First-principles data

orthorhombic Mn3AuZn4 (space group Cmmm) was studied in DFT-PBEsol, where its density of states within about 0.2 eV of the Fermi energy equals 0.622 states/eV per atom, its DOS spin polarization near EF equals -50.21 % and its highest spin moment of any atom equals 2.976 μ_B.
Within DFT (r2SCAN), orthorhombic TaGeSi (space group Fdd2) (uniaxially strained by +0.5% along [100]) is found to have a density of states within about 0.2 eV of the Fermi energy of 0.255 states/eV per atom, an energy difference ΔE with respect to the unstrained lattice of 0.373 meV per atom and a σ (uniaxial, tension positive) of 1.667 GPa.
Hf2Ti3N5 (space group C2/m) (+2% biaxial strain in the (001) plane, other dimensions held) was studied in SCAN, where its density of states within about 0.2 eV of the Fermi energy equals 0.419 states/eV per atom.
Within revPBE, tetragonal PtFe3 (space group P4/mmm) (in the MnFe3 lattice) is found to have a density of states within about 0.2 eV of the Fermi energy of 1.172 states/eV per atom, a ⟨vF⟩ of 2.382 10⁵ m/s, a DOS spin polarization near EF of -25.34 % and a highest spin moment of any atom of 2.524 μ_B. In experiments on unstrained PtFe3 (Cu3Au type, Pm-3m), the ordered moment is 2.7 μB (for Fe, 4.2 K, atomically ordered).
Within DFT-PBEsol, cubic TiAs (space group F-43m) is found to have a density of states within about 0.2 eV of the Fermi energy of 1.000 states/eV per atom, a ⟨vF⟩ of 2.844 10⁵ m/s and a ΔE relative to P63/mmc of 750.5 meV per atom.
Within DFT (r2SCAN), CsCl-type ScAl is found to have a density of states within about 0.2 eV of the Fermi energy of 0.378 states/eV per atom and a ⟨vF⟩ of 5.006 10⁵ m/s.
Within DFT (r2SCAN), NiAs-type MoN (space group P63/mmc) (at 10 GPa) is found to have a density of states within about 0.2 eV of the Fermi energy of 0.452 states/eV per atom and a ⟨vF⟩ of 7.180 10⁵ m/s.
trigonal Al3N2As (space group P3m1) (in the Al3N2P lattice) was studied in LAK, where its density of states within about 0.2 eV of the Fermi energy equals 0.114 states/eV per atom.